Calculated properties

K3Ba2AmO6 (C2/m) by HSE06 hybrid DFT → computed energy gap 2.7 eV
Na2MoCl6 (R-3) by HSE06 hybrid DFT → computed energy gap 1.4 eV
SnTeSe4 (C2/m) by HSE06 hybrid DFT → computed energy gap 0.5 eV
RbCrReO6 (C2) by HSE06 hybrid DFT → computed energy gap 2.6 eV